First-principles data

- Ca₅MgS₆ [C2/m], neutral interstitial O, 36-atom host supercell: DFT (r2SCAN) largest shift of a host atom 0.489 Å
- Br₄MoO [I4], neutral Br self-interstitial, 30-atom host supercell: r²SCAN+rVV10 largest shift of a host atom 0.762 Å
- SrW4O12 [Im-3m], neutral H interstitial, 34-atom cell: DFT (r2SCAN) (remark: doubtful: the cell's symmetry or starting geometry may have kept it from a lower structure) largest shift of a host atom 0.009 Å
- CaAu6Ge2 [P4/mmm], neutral Ca interstitial, 36-atom cell: DFT (r2SCAN) largest shift of a host atom 1.659 Å
- CaTi2Ir3 [P4/mmm], neutral Ir interstitial, 54-atom cell: DFT (r2SCAN) largest shift of a host atom 1.187 Å
- In3Ga3P4As2 [Pmm2], neutral O interstitial, 24-atom cell: DFT (r2SCAN) largest shift of a host atom 0.558 Å
- Hf5Cu3 [P4/mmm], neutral N interstitial, 32-atom cell: DFT (r2SCAN) largest shift of a host atom 0.197 Å
- Ag₃S₈Ti₃ [R3̄m], neutral Ti self-interstitial, 28-atom host supercell: DFT (r2SCAN) largest shift of a host atom 1.051 Å
- NbO₁₂Sc₆ [R3̄], neutral interstitial H, 38-atom host supercell: DFT (r2SCAN) largest shift of a host atom 0.225 Å
- AlCdLa₃S₇ [P6₃], neutral missing S atom (site 3 of 3), 24-atom host supercell: hybrid DFT (HSE06) largest shift of a host atom 0.362 Å
- La2CoPtO6 [P21/c], neutral O vacancy (site 2 of 3), 40-atom cell: DFT (r2SCAN) largest shift of a host atom 0.308 Å
- GeSi15 [Amm2], neutral Si interstitial, 32-atom cell: DFT (r2SCAN) largest shift of a host atom 0.139 Å
- AlO₆ScV₂ [R3], neutral interstitial H, 40-atom host supercell: DFT (r2SCAN) largest shift of a host atom 0.203 Å
- As₂Ga₂InP [P3m1], neutral Ga self-interstitial, 36-atom host supercell: DFT (r2SCAN) largest shift of a host atom 0.144 Å
- Y5Ni2As [Fmmm], neutral Y interstitial, 32-atom cell: DFT (r2SCAN) largest shift of a host atom 0.721 Å
- CPSb₂Ti₄ [P3̄m1], neutral interstitial O, 32-atom host supercell: DFT (r2SCAN) largest shift of a host atom 0.154 Å
- MoN₂Na₄O₂ [P1̄], neutral missing O atom (4-fold site), 36-atom host supercell: hybrid DFT (HSE06) largest shift of a host atom 0.130 Å
- NSc₂Sn [P6₃/mmc], neutral N self-interstitial, 32-atom host supercell: DFT-PBEsol largest shift of a host atom 0.393 Å
- Al₂AsB₄N₅ [R3], neutral B self-interstitial, 48-atom host supercell: hybrid DFT (HSE06) largest shift of a host atom 0.472 Å
- As₃Ge₂SeY₆ [P1̄], neutral interstitial B, 36-atom host supercell: DFT (r2SCAN) largest shift of a host atom 0.383 Å
- ordered Hg₀.₁₂₅Zn₀.₈₇₅S [Cm], neutral interstitial H, 32-atom host supercell: DFT (r2SCAN) largest shift of a host atom 0.402 Å
- CNNbW [Cm], neutral interstitial O, 24-atom host supercell: DFT (r2SCAN) largest shift of a host atom 0.623 Å
- Pb3Sn3S4Se2 [P-1], neutral Sn-on-Pb antisite (site 1 of 2), 36-atom cell: DFT (r2SCAN) (remark: doubtful: the cells may differ in a second way, such as a distortion that only some of them made, so their differences needn't come from the stated change) largest shift of a host atom 0.259 Å
- LaPbSbO6 [P312], neutral H interstitial, 27-atom cell: DFT (r2SCAN) largest shift of a host atom 0.352 Å